DFT results

formula  space group  case  functional  remark  result
Rb2TeSeS4  No. 1  -  DFT-HSE06  doubtful: it includes the strain energy of another functional's geometry  energy of mixing from RbSeS2 and RbTeS2 in the P1 structure -18.23 meV/atom
titanium bismuth phosphide Ti6Bi2P  No. 189  (10-10) facet, film thickness 18.8 Å  DFT-HSE06  -  density of states within about 0.2 eV of the Fermi level 0.531 states/eV per atom